Computed values

Compound, Space group, Case, Functional, Result, measured
CsPt₂Se₃, R-3m, under an applied pressure of 6 GPa, PBE, unit-cell parameter a 7.339 Å; c-axis lattice parameter 19.47 Å; ρ 8.338 g/cm³; mean NN distance 2.603 Å; minimum first-shell coordination distance d_min of Pt 2.444 Å; maximum distance from Pt to its first-shell neighbors 2.526 Å, -
Zr₆TiN₇, R-3m, "(0001) biaxial strain, ε = +1%", LDA, unit-cell parameter a 3.205 Å; c-axis lattice parameter 53.81 Å; ρ 7.212 g/cm³; mean NN distance 2.244 Å; minimum first-shell coordination distance d_min of N 2.176 Å; maximum distance from N to its first-shell neighbors 2.271 Å, -
chalcopyrite MgSiP2, I-42d, -1.5% biaxial strain in the (001) plane, PBE, unit-cell parameter a 5.660 Å; c-axis lattice parameter 10.47 Å; ρ 2.263 g/cm³; mean NN distance 2.330 Å; minimum first-shell coordination distance d_min of Si 2.262 Å; maximum distance from Si to its first-shell neighbors 2.262 Å, "unstrained MgSiP2 (chalcopyrite, I-42d): a = 5.718 Å (298 K), density = 2.29 g/cm³ (from lattice constants)"
SiO₂ (silica), Pccn, "(100) biaxial strain, ε = +0.8%", PBEsol, unit-cell parameter a 4.694 Å; b 8.158 Å; c-axis lattice parameter 8.706 Å; ρ 2.394 g/cm³; mean NN distance 1.619 Å; minimum first-shell coordination distance d_min of Si 1.614 Å, unstrained SiO2 (hexagonal quartz-like): density = 2.65 g/cm³